HSE06 predicts that a Si dangling bond (backed by two Si and one Ge, a model of the Pb1 centre) with P in place of the Si near the interface of SiO2 on Si0.75Ge0.25(001) strained to Si (1.0 Å into the Si0.75Ge0.25 from interface 1) (remark: one site in one model; shallow levels aren't counted) has a q (E_VBM ≤ EF ≤ E_CBM, Si₀.₇₅Ge₀.₂₅) of 0.00 e.
HISS predicts that B on Si's site near the interface of pseudomorphic Si0.75Ge0.25 on Si(001) (7.6 Å from interface 1 on the Si₀.₇₅Ge₀.₂₅ side) (remark: one site in one model; shallow levels aren't counted) has a q (E_VBM ≤ EF ≤ E_CBM, Si₀.₇₅Ge₀.₂₅) of -1 e.